Calculated properties

Within HSE06 hybrid DFT, orthorhombic Sr₂LaAlO₅ (No. 57) is found to have a net spin moment of 0.00 μ_B/atom.
rhombohedral CaPoO₃ (No. 148) was studied in r2SCAN meta-GGA, where its net spin moment equals 0.00 μ_B/atom.
trigonal Ti₂Nb₂Al₄Si₂C₉ (No. 164) was studied in r2SCAN meta-GGA, where its net spin moment equals 0.00 μ_B/atom.
tetragonal Ge₁₀Si₃O₂₆ (No. 136) was studied in r2SCAN meta-GGA, where its net spin moment equals 0.00 μ_B/atom.
Within r²SCAN+rVV10, tetragonal RbZn₄As₃ (No. 123) is found to have a net spin moment of 0.00 μ_B/atom.
monoclinic Ca₂Hf₃O₈ (No. 12) was studied in HSE06 hybrid DFT, where its net spin moment equals 0.00 μ_B/atom.
hexagonal ZrN (zirconium mononitride) (No. 194) was studied in r2SCAN meta-GGA, where its net spin moment equals 0.00 μ_B/atom.
Within DFT (PBEsol), half-Heusler TaPtGa is found to have a net spin moment of 0.00 μ_B/atom.
Within r²SCAN+U, monoclinic Mg₈ZnMo₁₅O₃₂ (No. 8) is found to have a net spin moment of 0.04 μ_B/atom.
Within r2SCAN meta-GGA, trigonal ThOs₂P₂ (No. 154) is found to have a net spin moment of 0.00 μ_B/atom.
tetragonal K₂NiO₂ (No. 139) was studied in r²SCAN+U, where its net spin moment equals 0.00 μ_B/atom.
Within r2SCAN meta-GGA, monoclinic Zr₂Mo₂C₃ (No. 12) is found to have a net spin moment of 0.00 μ_B/atom.
Within r²SCANh, monoclinic Y₁₁Ga₂₀SbO₄₈ (No. 5) is found to have a net spin moment of 0.00 μ_B/atom.
triclinic NiNbO₄ (No. 2) was studied in r2SCAN meta-GGA, where its net spin moment equals 0.00 μ_B/atom.
orthorhombic Sc₂TeSe₂ (No. 43) was studied in r²SCAN+rVV10, where its net spin moment equals 0.00 μ_B/atom.
hexagonal In₂Se (indium(I) selenide) (No. 194) was studied in r²SCAN+rVV10, where its net spin moment equals 0.00 μ_B/atom.